{"compound": "ZnO(10-10) with a Cu₂HgSiS₄(110) overlayer", "method": "r2SCAN+rVV10 with HSE06 band edges", "valence offset (film less substrate) [eV]": 1.36, "conduction offset (film less substrate) [eV]": 0.481}
{"compound": "WSe₂(0001) with a Ba₃V₂O₈(0001) overlayer", "method": "r2SCAN+rVV10 with HSE06 band edges", "valence offset (film less substrate) [eV]": -0.738, "conduction offset (film less substrate) [eV]": 3.19}
{"compound": "Si₃Ge(110) [diamond structure (100)] with a Sr₃Ti₂O₇(001) overlayer", "method": "r2SCAN+rVV10 with HSE06 band edges", "valence offset (film less substrate) [eV]": -3.37, "conduction offset (film less substrate) [eV]": -0.743}
{"compound": "R-3c Cr2O3(0001) on F-43m BAs(110)", "method": "r2SCAN+rVV10 with HSE06 band edges", "valence offset (film less substrate) [eV]": -1.74, "conduction offset (film less substrate) [eV]": 1.05}
{"compound": "Y₂Ge₂O₇(100) with a La₂O₂S(0001) overlayer", "method": "r2SCAN+rVV10 with HSE06 band edges", "valence offset (film less substrate) [eV]": 2.36, "conduction offset (film less substrate) [eV]": 0.611}
{"compound": "TeO₂(101) with a ZnWO₄(010) overlayer", "method": "r2SCAN+rVV10 with HSE06 band edges", "valence offset (film less substrate) [eV]": -0.461, "conduction offset (film less substrate) [eV]": -0.238}
{"compound": "MgGeN₂(010) with a MoSe₂(0001) overlayer", "method": "r2SCAN+rVV10 with HSE06 band edges", "valence offset (film less substrate) [eV]": 1.14, "conduction offset (film less substrate) [eV]": -1.63}
{"compound": "F-43m CdS(110) on P63/m Ba4Ta2O9(10-10)", "method": "r2SCAN+rVV10 with HSE06 band edges", "valence offset (film less substrate) [eV]": -0.117, "conduction offset (film less substrate) [eV]": -3.61}
{"compound": "AlInP₂(100) [zincblende (110)] with a SrAgP(10-10) overlayer", "method": "r2SCAN+rVV10 with HSE06 band edges", "valence offset (film less substrate) [eV]": 1.18, "conduction offset (film less substrate) [eV]": -0.0618}
{"compound": "BaSnO₃(100) with a SrN₆(001) overlayer, coincidence cell 2", "method": "r2SCAN+rVV10 with HSE06 band edges", "valence offset (film less substrate) [eV]": 1.38, "conduction offset (film less substrate) [eV]": 3.71}
{"compound": "KZnF₃(110) with a BaTi₂O₅(10-1) overlayer", "method": "r2SCAN+rVV10 with HSE06 band edges", "valence offset (film less substrate) [eV]": 2.23, "conduction offset (film less substrate) [eV]": -0.576}
{"compound": "K₂Se(110) with a BeSe(110) overlayer, coincidence cell 2", "method": "r2SCAN+rVV10 with HSE06 band edges", "valence offset (film less substrate) [eV]": -0.277, "conduction offset (film less substrate) [eV]": 0.0979}
{"compound": "ZrOS(100) with a SrTiN₂(001) overlayer", "method": "r2SCAN+rVV10 with HSE06 band edges", "valence offset (film less substrate) [eV]": 0.485, "conduction offset (film less substrate) [eV]": -1.08}
{"compound": "I4/mmm Ba2ZnN2(001) on Fm-3m LaP(100)", "method": "r2SCAN+rVV10 with HSE06 band edges", "valence offset (film less substrate) [eV]": -1.29, "conduction offset (film less substrate) [eV]": -0.182}
{"compound": "cubic CsPbBr₃(100) with a BaMg₂P₂(10-11) overlayer", "method": "r2SCAN+rVV10 with HSE06 band edges", "valence offset (film less substrate) [eV]": 0.348, "conduction offset (film less substrate) [eV]": 1.08}
{"compound": "YAlO₃(001) with a CaTiO₃(100) overlayer", "method": "r2SCAN+rVV10 with HSE06 band edges", "valence offset (film less substrate) [eV]": -0.134, "conduction offset (film less substrate) [eV]": -3.56}
{"compound": "trigonal GeO₂(10-11) with an AlInAs₂(100) [zincblende (110)] overlayer", "method": "r2SCAN+rVV10 with HSE06 band edges", "valence offset (film less substrate) [eV]": 3.60, "conduction offset (film less substrate) [eV]": -0.435}
{"compound": "SrN₆(011) with a CuAlTe₂(110) overlayer", "method": "r2SCAN+rVV10 with HSE06 band edges", "valence offset (film less substrate) [eV]": 2.76, "conduction offset (film less substrate) [eV]": -0.0441}
{"compound": "I-42d CuGaS2(110) on Fm-3m CaF2(110)", "method": "r2SCAN+rVV10 with HSE06 band edges", "valence offset (film less substrate) [eV]": 4.75, "conduction offset (film less substrate) [eV]": -2.56}
{"compound": "InN(10-10) with a CaO(100) overlayer", "method": "r2SCAN+rVV10 with HSE06 band edges", "valence offset (film less substrate) [eV]": -1.62, "conduction offset (film less substrate) [eV]": 3.01}
{"compound": "RbO(001) with a MnO(100) overlayer", "method": "r2SCAN+rVV10 with HSE06 band edges", "valence offset (film less substrate) [eV]": -2.08, "conduction offset (film less substrate) [eV]": -2.57}
{"compound": "K₂Te(110) with an InGaN₂(100) [wurtzite (11-20)] overlayer", "method": "r2SCAN+rVV10 with HSE06 band edges", "valence offset (film less substrate) [eV]": -0.0368, "conduction offset (film less substrate) [eV]": -1.22}
{"compound": "FeF₂(101) with a ZnF₂(101) overlayer", "method": "r2SCAN+rVV10 with HSE06 band edges", "valence offset (film less substrate) [eV]": -3.69, "conduction offset (film less substrate) [eV]": -1.25}
{"compound": "zinc-blende BN(111)B with a TlAgTe(001) overlayer", "method": "r2SCAN+rVV10 with HSE06 band edges", "valence offset (film less substrate) [eV]": 1.40, "conduction offset (film less substrate) [eV]": -3.51}